Calculated properties

Task: estimate the r2SCAN result for orthorhombic Fe4RhIr3 (space group #47).
Answer: volume dependence of the magnetic moment, ∂ln m/∂ln V 0.43 and inverse volume compressibility 246 GPa